Computed values

PbBa4O5 (I4, No. 79)
functional: HISS+SOC
calculated band gap: 3.8 eV

BeNaAs (P-6m2, No. 187)
functional: HSE06
calculated band gap: 1.0 eV